WC gives V (space group Im-3m, #229) (at 1.5 GPa) a DOS near EF (about ±0.2 eV) of 1.696 states/eV per atom and a mean Fermi speed of 4.124 10⁵ m/s.
DFT (PBE) predicts that ordered Hg₀.₃₇₅Zn₀.₆₂₅O (space group Pm, #6) has a mean distance between the mercury site and the 4 closest atoms of 2.288 Å.
DFT (PBE) predicts that PtNi3Al4 (space group Pm) (+2% uniaxial strain along [010]) has an atomic volume of 13.2 Å³ per atom.
DFT (PBEsol) gives a sheet of As4Se3S3 (+2% uniaxial strain along a shortest lattice vector) (remark: doubtful: it relaxed to a cell whose proportions differ from the given one's by over 8%) an electron effective mass m* of 0.92 m_e.